DFT results

Ac2CoPuO8 [P-1] was studied in r2SCAN+U, where its calculated energy gap equals 0.8 eV.